First-principles data

DFT (PBEsol) run on tetragonal Pt8Ag(100) surface (space group No. 139), 15.1 Å thick layer finished: surface energy γ = 2.10 J m⁻²
r2SCAN-L run on orthorhombic YZn4Ga2(110) surface (space group No. 65), 11.6 Å thick layer (remark: doubtful: it includes the strain energy of another functional's geometry) finished: surface energy γ = 1.08 J m⁻²
optB88-vdW run on HfZrCN (space group P3m1), (11-20) surface, 8.0 Å film (remark: doubtful: it includes the strain energy of another functional's geometry) finished: surface energy γ = 3.03 J m⁻²
HSE06 hybrid DFT run on orthorhombic PtAl3(100) surface (space group No. 62), 6.8 Å thick layer (remark: doubtful: it includes the strain energy of another functional's geometry) finished: surface energy γ = 1.38 J m⁻²
r2SCAN meta-GGA run on FeCo5Ga6 (space group Immm), (001) surface, 18.1 Å film finished: surface energy γ = 1.83 J m⁻²
r2SCAN+D3(BJ) run on cubic Rb2ReCl6(111) surface (space group No. 225), 23.0 Å thick layer (remark: not the ground state; doubtful: it includes the strain energy of another functional's geometry) finished: surface energy γ = 0.16 J m⁻²
CHGNet 0.3.0 (machine-learned potential) run on monoclinic GaAl2N3(100) surface (space group No. 12), 6.2 Å thick layer finished: surface energy γ = 0.36 J m⁻²
r2SCAN meta-GGA run on tetragonal YHfIr2(110) surface (space group No. 123), 9.1 Å thick layer finished: surface energy γ = 1.65 J m⁻²
r2SCAN meta-GGA run on monoclinic Al2PN(010) surface (space group No. 8), 15.6 Å thick layer finished: surface energy γ = 1.05 J m⁻²
MACE-MPA-0 (machine-learned potential) run on alpha″-Fe8N(101) surface, 8.3 Å thick layer finished: surface energy γ = 2.44 J m⁻²
PET-OMat-S+D3(BJ) (machine-learned potential) run on tetragonal In2PBi(110) surface (space group No. 122), 8.9 Å thick layer finished: surface energy γ = 0.55 J m⁻²
r2SCAN meta-GGA run on rhombohedral BaSrCuGe(11-20) surface (space group No. 160), 6.5 Å thick layer finished: surface energy γ = 0.60 J m⁻²